Calculated properties

r2SCAN0 run on InGa3As2Sb2 (space group C2), Al on the Ga site (site 2 of 2), 1 in 12 finished: calculated widest DOS gap near the Fermi level E_F = 1.792 eV, calculated ε(lowest unoccupied) − ε(highest occupied) = 1.792 eV